Within r2SCAN, rhombohedral Ti2GeN(11-20) surface in No. 166 (thickness t = 6.0 Å) is found to have a surface energy of 1.9 J/m2.